DFT results

According to r2SCAN+D4, kawazulite (Bi2Te2Se) ([11-20], [1-100] shear strain component = +1.8%) has an elastic strain energy of 0.921 meV atom⁻¹ and a tangential stress of 0.492 GPa.

According to MACE-MPA-0 (machine-learned potential), Gd3ScO in Pm-3m ((001) biaxial strain, ε = -1.2%) (remark: not the ground state) has an elastic strain energy of 2.533 meV atom⁻¹ and an average in-plane stress (σ_xx + σ_yy)/2 (tensile > 0) of -1.465 GPa.

According to GFN1-xTB (tight binding), gallium nitride (uniaxial strain ∥ [11-20]: +2.4%, transverse dimensions constant) has an elastic strain energy of 3.948 meV atom⁻¹ and a σ (uniaxial, tension positive) of 3.982 GPa.

At the PET-OMat-S (machine-learned potential) level, MgTlBiCl6 in P312 (-1.2% biaxial strain in the (11-20) plane) shows an elastic strain energy of 0.621 meV atom⁻¹ and an average in-plane stress (σ_xx + σ_yy)/2 (tensile > 0) of -0.253 GPa.

According to MACE-MPA-0 (machine-learned potential), ScInAl2N4 in C2/m (+2% (001) biaxial strain, out-of-plane dimension fixed) has an elastic strain energy of 12.23 meV atom⁻¹ and an average in-plane stress (σ_xx + σ_yy)/2 (tensile > 0) of 8.955 GPa.

At the r2SCAN+rVV10 level, GaAlTeS in P3m1 (-0.8% biaxial strain in the (0001) plane) shows an elastic strain energy of 1.247 meV atom⁻¹ and an average in-plane stress (σ_xx + σ_yy)/2 (tensile > 0) of -0.949 GPa.

According to DFT (PBEsol), KPtO6I in P312 (+0.75% biaxial strain in the (11-20) plane) has an elastic strain energy of 0.515 meV atom⁻¹ and an average in-plane stress (σ_xx + σ_yy)/2 (tensile > 0) of 0.702 GPa.

At the GFN1-xTB (tight binding) level, wurtzite BP in P63mc (+0.8% uniaxial strain along [11-20]) shows an elastic strain energy of 0.801 meV atom⁻¹ and a σ (uniaxial, tension positive) of 2.672 GPa.

According to HSEsol+SOC, InGa3P3Sb in P3m1 ((11-20) biaxial strain, ε = -0.8%) has an elastic strain energy of 1.551 meV atom⁻¹ and an average in-plane stress (σ_xx + σ_yy)/2 (tensile > 0) of -1.358 GPa.

At the r2SCAN+D3(BJ) level, WMoS4 in P-6m2 (+4.5% (0001) biaxial strain, out-of-plane dimension fixed) shows an elastic strain energy of 62.67 meV atom⁻¹ and an average in-plane stress (σ_xx + σ_yy)/2 (tensile > 0) of 11.59 GPa.

According to PET-OMAD-S (machine-learned potential), Zn4SSe3 in P3m1 (-1.5% (0001) biaxial strain, out-of-plane dimension fixed) has an elastic strain energy of 4.827 meV atom⁻¹ and an average in-plane stress (σ_xx + σ_yy)/2 (tensile > 0) of -2.483 GPa.

At the DFT (PBEsol) level, Mg4HgS2Se3 in R3m ([11-20], [0001] shear strain component = +1.2%) shows an elastic strain energy of 0.156 meV atom⁻¹ and a tangential stress of 0.165 GPa.

According to vdW-DF3-opt1, SrMgS2O8 in R-3 ((0001) biaxial strain, ε = +1.5%) has an elastic strain energy of 2.017 meV atom⁻¹ and an average in-plane stress (σ_xx + σ_yy)/2 (tensile > 0) of 1.998 GPa.

At the MACE-MPA-0+D3(BJ) (machine-learned potential) level, Sc2SiGeSe6 in R3 (-4.5% biaxial strain in the (0001) plane) shows an elastic strain energy of 37.90 meV atom⁻¹ and an average in-plane stress (σ_xx + σ_yy)/2 (tensile > 0) of -6.224 GPa.

According to PET-OMAD-S+D3(BJ) (machine-learned potential), Be2Hg2STe3 in Pmm2 ((001) biaxial strain, ε = -3%) has an elastic strain energy of 9.156 meV atom⁻¹ and an average in-plane stress (σ_xx + σ_yy)/2 (tensile > 0) of -2.034 GPa.

According to DFT (PBEsol), BeCN2 in I-4m2 (uniaxial strain ∥ [001]: +2%, transverse dimensions constant) has an elastic strain energy of 5.161 meV atom⁻¹ and a σ (uniaxial, tension positive) of 9.019 GPa.